Calculated properties

[DFT (PBEsol)] YSc₂InN in P4/mmm, neutral v_In defect, relative to the pure elements, supercell of 30 atoms: formation energy = 3.94 eV
[optPBE-vdW] TaN in P-62m, Zn substituting for Ta (6-fold site), 1 in 18 (remark: doubtful: it includes the strain energy of another functional's geometry): substitution energy = 3.72 eV
[r²SCAN+SOC] Sc₂IrAg in P4/mmm: density of states within about 0.4 eV of the Fermi level = 0.563 states/eV per atom
[optB86b-vdW] Mg4Ag3In in P4/mmm, Tl substituting for In, 1 in 4: density of states within about 0.4 eV of the Fermi level = 0.278 states/eV per atom
[r2SCAN meta-GGA] gamma-Sr₂GeSe₄, I_Se defect (3-fold site), 1 out of 16: net spin moment of the cell = 1 μB, largest spin moment on one atom = 0.227 μB
[r2SCAN meta-GGA] Pd₂AsTe(112̄0) slab in P6̄m2, 9.9 Å slab: surface energy = 0.57 J/m2
[DFT-LDA] tetragonal YC₂ in I4/mmm, Se_C defect, 1 out of 16 (remark: doubtful: it includes the strain energy of another functional's geometry): substitution energy = 1.32 eV
[DFT (PBEsol)] NiAu₂Zn₃ in P4/mmm: elastic constant C33 = 163.7 GPa, elastic constant C44 = 65.52 GPa, Poisson's ratio (Hill average) = 0.414
[DFT-LDA] In5P4As in R-3m, (11-20) surface, 3.9 Å film: work function = 4.91 eV
[DFT (PBEsol)] NiSn₄ in P4/nbm, Al_Sn defect, dopant: Al, 3.12% (remark: doubtful): density of states within about 0.4 eV of the Fermi level = 0.431 states/eV per atom
[DFT (PBEsol)] Mn₂Fe₄PdNi₅ in P2/m, Cr_Mn defect, 1 out of 4 (remark: doubtful): lattice constant a = 5.013 Å, lattice constant b = 3.580 Å, lattice constant c = 7.935 Å, mean distance from the doped site to its 12 nearest neighbours = 2.510 Å, change in volume per atom = 0.341 %
[DFT-LDA] Ir6NiGa5, (001) film, about 13 Å thick ({110} on the underlying cubic axes), with Al for the outermost Ga: density of states within about 0.2 eV of the Fermi level = 0.692 states/eV per atom, largest spin moment on one atom = 0.001 μB
[r²SCAN+rVV10] alpha-TeO2 in P41212, P substituting for Te, 1 in 8 (remark: doubtful): calculated gap between filled and empty levels = 0.404 eV
[HSE06 hybrid DFT] Pt₃Cu in Cmmm, neutral Pt_Cu defect, supercell size: 32 atoms: density of states within about 0.4 eV of the Fermi level = 0.691 states/eV per atom
[MVS] La₈Sb₅Te in I4̄: density of states within about 0.4 eV of the Fermi level = 0.922 states/eV per atom
[r2SCAN meta-GGA] ScCr2AlO6 in R3, neutral Li interstitial, 40-atom cell: net spin moment of the cell = 23 μB, largest spin moment on one atom = 2.561 μB
[r2SCAN meta-GGA] Fe11Si5 in Pm-3m, Ni substituting for Fe (next to 3 Fe and 5 Si), 1 in 22: density of states within about 0.4 eV of the Fermi level = 0.619 states/eV per atom, spin polarisation near the Fermi level = 3.72 %, net spin moment of the cell = 29.58 μB, largest spin moment on one atom = 2.819 μB
[sX-LDA] Na2ZrTeO6 in R-3, (11-20) surface, 11.1 Å film: calculated smallest direct gap = 3.816 eV
[DFT (PBEsol)] TlMnVCl₆ in P312: density of states within about 0.4 eV of the Fermi level = 0.461 states/eV per atom, spin polarisation near the Fermi level = 100 %, largest spin moment on one atom = 4.340 μB
[r²SCAN+D3(BJ)+SOC] HgBi₂ in P3̄m1 (remark: doubtful): mean Fermi velocity = 5.451 10⁵ m/s
[r2SCAN meta-GGA] TlCrC₂O₆ in R3̄, neutral v_O defect, supercell size: 30 atoms: calculated widest gap near the Fermi level = 2.350 eV, calculated gap between filled and empty levels = 2.350 eV
[r²SCAN+rVV10] GeSb₂SeTe₃ in Pm, two-dimensional (2D) nanosheet, 1L nanosheet: cleavage energy = 0.33 J/m2
[r2SCAN meta-GGA] NbCu2Zn3 in P4/mmm, (110) surface, 8.0 Å film: density of states within about 0.2 eV of the Fermi level = 0.428 states/eV per atom
[HSE06 hybrid DFT] D022 NbAl₃ in I4/mmm, Cd_Nb defect, dopant: Cd, 6.25%: density of states within about 0.4 eV of the Fermi level = 0.156 states/eV per atom